First-principles data

According to perturbation theory (r2SCAN), In₄S₃ in Cmc2₁, #36 (temperature: 600, bands: hse06, carriers: holes, doping: 19) has an ion-clamped dielectric constant passed to AMSET of 10.7.

According to r2SCAN, Na₂In₂Bi₂Sb₅As in P2₁/m, #11 (temperature: 300) has a c-axis κ_lat at 300 K from first-principles Boltzmann transport (r²SCAN) of 0.40 W/mK.

At the r2SCAN+U level, La₂FeMoO₆ in P2₁/c, #14 shows a shear elastic modulus of 73 GPa and an E of 192 GPa.

At the HSE06 level, IrSiSe in P2₁/c, #14 shows a computed direct gap Eg^dir of 1.77 eV.

At the r2SCAN level, SrMn₂GaAs₃ in R3m, #160 shows a site magnetic moment (max.) of 4.12 μ_B, a magnetic polarization J of 0.00 T, an abs((N_↑ − N_↓)/(N_↑ + N_↓)) at EF of 0.00 % and a min(E_non-FM) − EFM of -138 meV per magnetic atom.

At the r2SCAN level, ScAlO₃ in Pna2₁, #33 shows a volumetric mass density of 3.72 g/cm^3, a decomposition energy (negative if stable) of 45 meV atom⁻¹ and an energy of cohesion of 6.77 eV atom⁻¹. Measurements on ScAlO3 (perovskite, Pnma) find a density of 4.28 g/cm³.

At the r2SCAN+rVV10 level, TlSb₂O₆ in P-31m, #162 shows a ΔHf of -1.40 eV atom⁻¹.

At the r2SCAN level, a TaNb₂O₆(110) slab in P4₂/mnm, #136 shows a workfunction of 4.15 eV.

According to r2SCAN, WP in I4₁md, #109 has a volumetric mass density of 12.35 g/cm^3, a decomposition energy (negative if stable) of 14 meV atom⁻¹, an energy of cohesion of 6.09 eV atom⁻¹ and a DOS(EF) of 0.47 per eV per atom. Measurements on WP (MnP-type, Pnma) find a density of 12.3 g/cm³.

At the r2SCAN+U level, CoSnTa₂O₈ in Cmmm, #65 shows a compression modulus of 204 GPa.

At the r2SCAN with independent particles and HSE06's gap, at long wavelengths level, Sr₂AuO₃ in C2/m, #12 shows a Δn(ω→0) in the IPA of 1.040 and a n(0) (IPA) of 2.49.

At the r2SCAN level, BeIn₂S₄ in Pnma, #62 shows a magnetic moment per atom of 0.00 μB per atom.